Computed values

r2SCAN run on Hf₃Mo₂Pt in P-3m1, trigonal finished: colour CIELAB (L*) = 81, colour CIELAB (a*) = 0.00, colour CIELAB (b*) = 6, colour CIELAB (C*) = 6
r2SCAN run on Y₃RuCu₂ in P4/mmm, tetragonal finished: colour CIELAB (L*) = 77, colour CIELAB (a*) = -3, colour CIELAB (b*) = 8, colour CIELAB (C*) = 8
r2SCAN run on Zn₂Ga₆Al in R3, rhombohedral finished: colour CIELAB (L*) = 94, colour CIELAB (a*) = 0.00, colour CIELAB (b*) = 0.00, colour CIELAB (C*) = 1
r2SCAN+rVV10 run on KBaAg₂Te₄ in I4mm, tetragonal finished: colour CIELAB (L*) = 50, colour CIELAB (a*) = 31, colour CIELAB (b*) = -1, colour CIELAB (C*) = 31
r2SCAN+rVV10 run on NiAsTe₄ in P2/m, monoclinic finished: colour CIELAB (L*) = 77, colour CIELAB (a*) = 0.00, colour CIELAB (b*) = -6, colour CIELAB (C*) = 6
r2SCAN run on HfZr₃Ru₄ in Pmmm, orthorhombic finished: colour CIELAB (L*) = 76, colour CIELAB (a*) = 2, colour CIELAB (b*) = 2, colour CIELAB (C*) = 3
r2SCAN run on CoRhIr₂ in I4/mmm, tetragonal finished: colour CIELAB (L*) = 89, colour CIELAB (a*) = 0.00, colour CIELAB (b*) = 0.00, colour CIELAB (C*) = 1
r2SCAN run on Mg₅Au₆Sn in Cmmm, orthorhombic finished: colour CIELAB (L*) = 92, colour CIELAB (a*) = 0.00, colour CIELAB (b*) = 0.00, colour CIELAB (C*) = 0.00
r2SCAN run on HfPdAs in P-62m, hexagonal finished: colour CIELAB (L*) = 72, colour CIELAB (a*) = -1, colour CIELAB (b*) = 1, colour CIELAB (C*) = 1
r2SCAN run on CrMn₄Co₃ in P4/mmm, tetragonal finished: colour CIELAB (L*) = 76, colour CIELAB (a*) = 0.00, colour CIELAB (b*) = -2, colour CIELAB (C*) = 2
r2SCAN run on Ca₂LaAl₆ in P6/mmm, hexagonal finished: colour CIELAB (L*) = 81, colour CIELAB (a*) = 1, colour CIELAB (b*) = 2, colour CIELAB (C*) = 2
r2SCAN run on SrRhAgGe in P4/nmm, tetragonal finished: colour CIELAB (L*) = 75, colour CIELAB (a*) = 3, colour CIELAB (b*) = 7, colour CIELAB (C*) = 8
r2SCAN run on V₄Al₂CN in P-3m1, trigonal finished: colour CIELAB (L*) = 74, colour CIELAB (a*) = -5, colour CIELAB (b*) = -3, colour CIELAB (C*) = 6
r2SCAN run on Nb₇W in I4/mmm, tetragonal finished: colour CIELAB (L*) = 79, colour CIELAB (a*) = 2, colour CIELAB (b*) = -1, colour CIELAB (C*) = 2
r2SCAN run on Y₂CH₂ in P-3m1, trigonal finished: colour CIELAB (L*) = 62, colour CIELAB (a*) = 3, colour CIELAB (b*) = 10, colour CIELAB (C*) = 11
r2SCAN run on Ca₅AgAl₂ in I4/mcm, tetragonal finished: colour CIELAB (L*) = 88, colour CIELAB (a*) = -2, colour CIELAB (b*) = 2, colour CIELAB (C*) = 3
r2SCAN run on Zr₃Rh₄Cu in Pmmm, orthorhombic finished: colour CIELAB (L*) = 77, colour CIELAB (a*) = -1, colour CIELAB (b*) = 1, colour CIELAB (C*) = 1
r2SCAN run on Mg₄Ag₁₅Ga in P4/mmm, tetragonal finished: colour CIELAB (L*) = 92, colour CIELAB (a*) = 0.00, colour CIELAB (b*) = 20, colour CIELAB (C*) = 20
r2SCAN run on La₂PdN in Cmcm, orthorhombic finished: colour CIELAB (L*) = 69, colour CIELAB (a*) = 8, colour CIELAB (b*) = 8, colour CIELAB (C*) = 12
r2SCAN run on La₂Pd₄GaSb₃ in P-4m2, tetragonal finished: colour CIELAB (L*) = 73, colour CIELAB (a*) = -2, colour CIELAB (b*) = 6, colour CIELAB (C*) = 6
r2SCAN run on SrPd₆Sb₄ in P-6m2, hexagonal finished: colour CIELAB (L*) = 75, colour CIELAB (a*) = 4, colour CIELAB (b*) = 12, colour CIELAB (C*) = 12
r2SCAN run on MgZrPd6 in P4/mmm finished: colour CIELAB (L*) = 83, colour CIELAB (a*) = -3, colour CIELAB (b*) = 3, colour CIELAB (C*) = 4
r2SCAN run on HfZr₂Rh₂PdAl₃ in Amm2, orthorhombic finished: colour CIELAB (L*) = 81, colour CIELAB (a*) = -3, colour CIELAB (b*) = 4, colour CIELAB (C*) = 5
r2SCAN run on BaSrAgGe₃ in Fmmm, orthorhombic finished: colour CIELAB (L*) = 72, colour CIELAB (a*) = -1, colour CIELAB (b*) = -1, colour CIELAB (C*) = 2